At the HSE06-D3(BJ)//r2SCAN+rVV10 level, the reaction F* + MoOCl4 → Cl* + MoOFCl3 on a-HfO<sub>2</sub> with 6.7 F/nm² (slab cell with a surface area of 1.19 nm²) (remark: r2SCAN+rVV10 missed its lab check on barriers; one patch of a glass that a learned potential made; the slab has a lower form) shows an E<sub>TS</sub> − E<sub>IS</sub>, with the adsorbed state as initial state (IS) of 1.27 eV and a saddle-point energy relative to the isolated reactants of -0.52 eV.
According to transition-state theory on r2SCAN+rVV10, the reaction RuO4 → RuO3* + O* on W(110), with half a layer of O in threefold hollows (2×1) (1.13 nm² cell, gas at 10 Pa) (remark: this method missed its lab check on sticking probabilities; a bond of the adsorbed molecule is much longer than in the gas; a higher saddle may lie on the way; a lower path may exist; includes a rearrangement of the surface; other bonds change too) has an Arrhenius activation energy of the surface reaction starting from the adsorbed state at 250 °C of 0.24 eV, a lg(A/s⁻¹) for the forward reaction of the adsorbed reactant, T = 250 °C of 13.1, a log10 of the first-order rate constant for reaction of the adsorbed species, in s⁻¹, at 250 °C of 10.8 and a log10 of forward reaction events per site per second at 250 °C, disregarding the reverse reaction of 4.3.
At the transition-state theory on optB88-vdW//r2SCAN+rVV10 level, the reaction MoO2Cl2 → MoO2Cl* + Cl* at a full inhibitor layer of aniline (bound by aniline → C6H6N* + ½ H2; 3.3 per nm²), less one molecule per cell, on Ru(10-10) (clean surface) (0.92 nm² slab cell, gas phase at 10 Pa) (remark: not checked against measurements; from a constrained structure, not a true saddle; its electronic state is in doubt; r2SCAN+rVV10's magnetism here may be an artefact; the product can fall back, so it assumes a further step that takes 1 s; with estimated vibrations) shows a log10 of the net rate per site in s⁻¹ at 250 °C, ignoring competing reactions of -4.7, a log10 of the net rate per site in s⁻¹ at 400 °C, ignoring competing reactions of -3.6 and a log10 of the net rate per site in s⁻¹ at 550 °C, ignoring competing reactions of -3.7.
According to transition-state theory on r2SCAN+rVV10, Co(CO)3(NO) adsorbed on a full inhibitor layer of (dimethylamino)trimethylsilane (bound by SiMe3(NMe2) + H* → SiC3H9* + C2H7N; 2.8 per nm²), less one molecule per cell, on amorphous SiO2 with 4.1 OH per nm² (1.45 nm² cell) (remark: not checked against measurements; one patch of a glass that a learned potential made; the slab has a lower form; with estimated vibrations) has an Arrhenius E<sub>a</sub> for molecular desorption at 250 °C of 0.50 eV, a log10 A (s⁻¹), molecular desorption, 250 °C of 16.8, a base-10 logarithm of the rate constant for desorption of the intact molecule in s⁻¹ at 150 °C of 10.8, a base-10 logarithm of the rate constant for desorption of the intact molecule in s⁻¹ at 250 °C of 12.0 and a base-10 logarithm of the rate constant for desorption of the intact molecule in s⁻¹ at 350 °C of 12.7.
According to transition-state theory on r2SCAN+rVV10, tricarbonyl(trimethylenemethane)ruthenium adsorbed on a full inhibitor layer of phenylphosphonic acid (bound by PhPO3H2 → PC6H6O3* + ½ H2; 4.5 per nm²), less one molecule per cell, on pristine TiN(100) (1.78 nm² slab cell, gas phase at 10 Pa) (remark: not checked against measurements; with estimated vibrations) has a log10(equilibrium coverage) of the molecularly adsorbed species at 250 °C, as a fraction of sites and with reactions neglected of -8.7.
According to transition-state theory on r2SCAN+rVV10, the reaction [CH3O3S]* + Ru(tmm)(CO)3 → [CH3O3S]Ru(tmm)(CO)2* + CO (Ru(tmm)(CO)3 = tricarbonyl(trimethylenemethane)ruthenium) at a full inhibitor layer of methanesulfonic acid (bound by MeSO3H → CH3SO3* + ½ H2; 5.4 per nm²) on Cu(111) (clean surface) (1.48 nm² slab cell, gas phase at 10 Pa) (remark: not checked against measurements; the reference layer relaxed to a lower form; with estimated vibrations) has an Arrhenius activation energy for desorption of the gaseous product at 250 °C of 0.19 eV, a log10 of the prefactor of desorption of the gaseous product in s⁻¹ at 250 °C of 14.5 and a log10 of the desorption rate constant of the gaseous product in s⁻¹ at 250 °C of 12.6.